Computed values

LaScNiO4 (#107), pressurized to 4 GPa by GGA-PBEsol → net magnetization 0.1 μB per atom
Cs2HfTiBr6 (#164) by RPBE → net magnetization 0.2 μB per atom
Ir2Co5Ni (#12), uniaxial [100] strain of +1.6% by GGA-PBEsol → net magnetization 1.1 μB per atom
rhabdophane-type CePO4 by GGA-PBEsol → net magnetization 0.2 μB per atom
CsCeO2 (P4/mmm), +2% uniaxial strain along [001] by r2SCAN meta-GGA (remark: doubtful: the run may have ended in a false, metastable or unconverged electronic or spin state) → net magnetization 0.1 μB per atom
CuCo2MnGe2 (#164) by GGA-PBEsol → net magnetization 0.6 μB per atom
fcc Co by WC → net magnetization 1.6 μB per atom; vs measured: saturation moment per atom 1.74 μB (fcc, saturation magnetization)
CdCrO2 (#11) by GGA-PBEsol → net magnetization 0.9 μB per atom
Mn2Fe2PdNi11 (#38), under biaxial strain of +1% in the (100) plane by GGA-PBEsol → net magnetization 1.2 μB per atom
RuCoGeAl (#99) by optB88-vdW → net magnetization 0.1 μB per atom
LaCrGa4 (Pmma) by GGA-PBE → net magnetization 0.4 μB per atom
Mg2VO4 (#227), ferromagnetic configuration by r2SCAN meta-GGA → net magnetization 0.1 μB per atom
CaPdCoAs2 (#115) by GGA-PBE → net magnetization 0.0 μB per atom
V3MnAu4O12 (#8) by r2SCAN meta-GGA → net magnetization 0.2 μB per atom
MgNi2O3 (P-3m1) by GGA-PBEsol → net magnetization 0.7 μB per atom
α-HMnO2, initial structure: Pnma by GGA-PBEsol (remark: not the ground state) → net magnetization 1.0 μB per atom